Computed values

crystal  space group  case  theory  remark  result
Mo deposition on an Mo(110) substrate by thermal ALD with sequential exposures to MoOF4 and then NH3  -  doses: 10 Pa for 2 s then 100 Pa for 10 s, with 5 s purges  a mean-field microkinetic model on RPBE//rev-vdW-DF2 (worse than guessing on published processes)  this model missed its lab check; saturation is unsure, as dense layers rebuild the surface; etching; that may be false, as this functional puts deposition too far uphill; etching may be this functional's error  net number of Mo atoms deposited per unit area per cycle at 400 °C -0.83 atoms/nm²
AlN  -  Mo_Al  DFT (r2SCAN)  -  Q_Bader(Mo), q = +3 2.35 e; Q_Bader(Mo), q = +2 2.12 e; Q_Bader(Mo), q = +1 1.84 e; Q_Bader(Mo), q = -1 1.12 e; Q_Bader(Mo), q = -2 0.67 e
hydroxylated wurtzite ZnO(0001), OH_br density = 5.6 nm⁻² (br = bridging)  -  reaction O-H* + MoO2Cl2 → O-MoO2Cl* + HCl (first ligand exchange), in-plane supercell area 1.08 nm²  RPBE//r2SCAN+rVV10  not checked against measurements; a more strongly bound state lies off this path; other bonds change too; the polar slab has an unscreened field  E_ads of the unreacted molecule (negative = bound) -1.40 eV
HCN* dissociation to CH* + N* at the (110) surface of tungsten  -  -  optB88-vdW//rev-vdW-DF2  not checked against measurements  reaction energy with each species adsorbed separately -0.84 eV
reaction Si2H6* → SiH3SiH2* + H* on Si-terminated tetragonal MoSi2(112) precovered with 4.0 N(CH3)2 per nm²  -  slab cell with a surface area of 1.24 nm²  r2SCAN+rVV10//rev-vdW-DF2  the same calculation in rev-vdW-DF2 missed its lab check on clean surfaces' barriers; the barrier may be too high, as the path starts above the reactants' lowest state; the saddle is mainly another motion than the bond's breaking; it binds differently on the clean surface  transition-state destabilisation relative to the clean surface, both energies referenced to the gas (positive = less stable) 0.59 eV
Ir  -  diffusion of the Al_Ir-V_Ir complex, path: the lowest for long-range travel  DFT (r2SCAN)  the same calculation in PBEsol missed its lab check  activation volume for migration (positive when the barrier increases with pressure) 2.4 Å^3; strain derivative of the migration barrier for biaxial strain in the (111) plane (tensile positive), minimum over orientations -156 meV/%; dE_m/dε for in-plane biaxial strain, (111) plane (ε > 0 in tension, max. over orientations) -56 meV/%; minimum strain derivative of the migration barrier over orientations, uniaxial stress along [100] (tensile strain positive) -143 meV/%; maximum strain derivative of the migration barrier over orientations, uniaxial stress along [100] (tensile strain positive) 34 meV/%
protolytic elimination of CH4 from B(CH3)3 + HCOOH to form B(CH3)2(OCHO) in the gas phase  -  -  PBE0-D3(BJ)//ωB97X-D3(BJ)  the same calculation in ωB97M-V missed its lab check on activation energies  activation enthalpy ΔH‡ at 298 K for the singlet pathway from isolated reactants 22.6 kJ mol⁻¹
initially bare c-TaN(100), with 1.3 N per nm² each exchanged for 3 Cl  -  0.77 nm² slab cell  RPBE//r2SCAN+rVV10  r2SCAN+rVV10's magnetism here may be an artefact; the starting surface has a lower form  φ 4.79 eV; Φ(modified) − Φ(unmodified) 1.85 eV
bare Ru(0001)  -  tricarbonyl(trimethylenemethane)ruthenium adsorbed on a full inhibitor layer of hexanethiol (bound by HexSH → C6H13S* + ½ H2; 5.7 per nm²), less one molecule per cell,, 1.57 nm² cell, gas at 10 Pa  transition-state theory on rev-vdW-DF2//r2SCAN+rVV10  not checked against measurements; with estimated vibrations  lg θeq for molecular adsorption at 250 °C, with no reactions considered -9.6
SiI4(ads) on Mo5Si3(110) with Si termination  -  -  rev-vdW-DF2  this method missed its lab check on binding energies  ΔG_ads (harmonic approximation, 200 °C, 10 Pa) -1.35 eV; ΔG_ads (harmonic approximation, 300 °C, 10 Pa) -1.08 eV; ΔG_ads (harmonic approximation, 400 °C, 10 Pa) -0.81 eV
near-interface O dangling bond bonded to two Hf for a-HfO2 on 1L-WSe2  -  1.4 angstroms inside the HfO2 (amorphous) from interface 2  HISS  one site in one model; shallow levels aren't counted  energetically favoured defect charge q throughout the energy gap of single-layer WSe2 -1 e
TiO2 (anatase, 16 f.u.) with Ti partially replaced by 1 Al and 1 Sb  -  fully optimized lattice, most stable atomic arrangement found  DFT (LDA)  the same calculation in r2SCAN+rVV10 missed its lab check; these methods wrongly put other TiO2 phases below rutile  total energy with respect to the rutile phase 5.8 meV per formula unit
bare a-InGaZnO4 surface  -  surface Zn atom (bonded to 3 O; 1.7 Å below the adsorbate-free surface's top heavy atom) beside intact adsorbed SiMe3(NHSiMe3), adsorption density 0.86 nm⁻²  HSE06 ΔSCF on r2SCAN+rVV10 geometries  its lab check passed, but had no case like this; one small patch, and a learned potential made the glass; a bond of the surface opens  zinc 2p3/2 core-electron binding energy shift (ΔCEBE) from the same level in the substrate 0.89 eV
MoB  #141  -  optB88-vdW//rev-vdW-DF2  not checked against measurements  ΔfH at T = 298 K within the harmonic approximation -0.461 eV per atom
zinc-blende Ge0.5Si0.5  #216  Cu_i, Δμi = 0 for all elements, relative to the elemental phases  hybrid DFT (HSE06)  a lower state may be missing; not checked against measurements  defect formation energy at mid-gap 1.56 eV; equilibrium charge state for a mid-gap Fermi level 1 e; formation energy in the +1 charge state with the Fermi level at the valence band maximum 1.02 eV; formation energy in the 0 charge state with the Fermi level at the valence band maximum 1.93 eV
substitutional Na on the Ti site in amorphous Ti42C17N41  -  mean value over the sites sampled  RPBE on r2SCAN geometries  not checked against measurements; a learned potential made the glass  substitution energy relative to bulk Na and bulk Ti 3.56 eV